Calculated properties

Calculations on Li2RhSb (lithium rhodium antimonide) (No. 216) with WC yield a lowest zone-center optical phonon frequency (negative if imaginary) of 157.9 cm^-1. With PBEsol, we obtain for Sr3La2O5Te (No. 123) a lowest zone-center optical phonon frequency (negative if imaginary) of -166.7 cm^-1, an energy at which optical absorption first reaches 10 per micrometre of 3.290 eV, a R at 589 nm of 19.87 %, a refractive index n (λ = 589 nm) of 2.588, an optical extinction coefficient at a wavelength of 589 nm of 0.214 and a refractive index n (λ = 193 nm) of 1.903. Calculations on GdCuO2 (gadolinium copper oxide) (No. 194) (-2% biaxial strain in the (0001) plane) with PBEsol yield a lowest zone-center optical phonon frequency (negative if imaginary) of 28.61 cm^-1. Calculations on the Mg-Rh-Ag-Ga compound MgRhAgGa (No. 216) with HSE06 yield a lowest zone-center optical phonon frequency (negative if imaginary) of 106.4 cm^-1.